Calculated properties

cubic SrTiO3 (Pm-3m) with Ce on 6.25% of the Ti sites (1.0×10²¹ cm⁻³), periodic array of neutral dopants, at the undoped r2SCAN lattice, no spin-orbit coupling / HSE06 on r2SCAN geometries (remark: not checked against measurements; forms that distort the whole host were lower) / shift of the valence band edge on doping (aligned at the host's cores): -0.041 eV / spectral weight kept by the valence band edge: 99 % / share of the valence band edge on Ce: 0.0 % / shift of the conduction band edge on doping (aligned at the host's cores): 0.067 eV / spectral weight kept by the conduction band edge: 80 % / share of the conduction band edge on Ce: 0.3 %
InGaZnO4 (R3m) with S on 2.78% of the O sites (1.4×10²¹ cm⁻³), crystal with Ga and Zn in separate layers, periodic array of neutral dopants, site beside 1 Ga and 3 Zn, at the undoped r2SCAN lattice, site symmetry m, no spin-orbit coupling / r²SCAN (remark: not checked against measurements; another form is close in energy, and other methods may prefer it) / shift of the valence band edge on doping (aligned at the host's cores): 0.265 eV / spectral weight kept by the valence band edge: 57 % / share of the valence band edge on S: 22 % / shift of the conduction band edge on doping (aligned at the host's cores): 0.089 eV / spectral weight kept by the conduction band edge: 97 % / share of the conduction band edge on S: 1.2 %
nitrogen-doped CdTe (F-43m) with a dopant concentration of 2.3×10²⁰ atoms/cm³ (1.56% of the tellurium replaced), neutral dopants in a periodic supercell, lattice constants fixed at the undoped r2SCAN+rVV10 values, without SOC / TASK on r2SCAN geometries (remark: not checked against measurements) / shift of the valence band edge on doping (aligned at the host's cores): 0.004 eV / spectral weight kept by the valence band edge: 97 % / share of the valence band edge on N: 1.5 % / shift of the conduction band edge on doping (aligned at the host's cores): -0.148 eV / spectral weight kept by the conduction band edge: 86 % / share of the conduction band edge on N: 2.3 %